DFT results

At the PET-OMAD-S (machine-learned potential) level, Sn_In^0 (site 4 of 5) in Sn3In12Mg (P4/mmm, tetragonal) (pure-element reservoirs, 32-atom supercell) (remark: doubtful: it relaxed to a cell whose proportions differ from the given one's by over 8%) shows a formation energy of -0.02 eV. At the vdW-DF-cx level, Vac_Pb^0 in PbMgCs2 (Cmcm, orthorhombic) (pure-element reservoirs, 32-atom supercell) (remark: doubtful: it includes the strain energy of another functional's geometry) shows a formation energy of 1.60 eV. According to GGA-PBEsol, Vac_Ru^0 in RuSrSi3 (I4mm, tetragonal) (pure-element reservoirs, 25-atom supercell) has a formation energy of 1.97 eV. At the PET-OMat-S (machine-learned potential) level, Vac_Hf^0 (site 1 of 2) in NbHf4C5 (C2/m, monoclinic) (pure-element reservoirs, 30-atom supercell) shows a formation energy of 8.79 eV. At the PET-OMat-S (machine-learned potential) level, Va_Zr^0 in Al3VZr2 (R-3m, rhombohedral) (pure-element reservoirs, 24-atom supercell) shows a formation energy of 2.99 eV. At the PET-OMAD-S (machine-learned potential) level, a neutral Ti vacancy in TiW6 (R-3m) (28-atom cell, Ti-rich) shows a formation energy of 4.06 eV. According to GGA-PBEsol, a neutral In vacancy in zinc-blende InP (F-43m) (32-atom cell, In-rich) has a formation energy of 4.36 eV. At the HSE level, Al_i^0 in Al3Ir2La (P6/mmm, hexagonal) (pure-element reservoirs, 36-atom supercell) (remark: doubtful: it includes the strain energy of another functional's geometry) shows a formation energy of 2.32 eV. According to GGA-PBEsol, Va_C^0 (site 6 of 6) in V2NbTa3C6 (P3m1, trigonal) (pure-element reservoirs, 48-atom supercell) has a formation energy of -0.06 eV. At the OFR2 level, a neutral Nb-on-Ta antisite (14-fold site) in Ta2NbW4 (Cm) (28-atom cell, from the pure elements) (remark: doubtful: it includes the strain energy of another functional's geometry) shows a formation energy of 0.02 eV. According to PET-OMat-S (machine-learned potential), Ge_Si^0 (next to 1 Ge and 3 Si) in GeSi3 (Pmm2, orthorhombic) (32-atom cell, Ge-rich growth conditions) has a formation energy of 0.04 eV. According to PET-MAD-S 1.6 (machine-learned potential), a neutral C interstitial in IrCu7 (Fm-3m) (32-atom cell, Cu-rich) has a formation energy of 1.52 eV.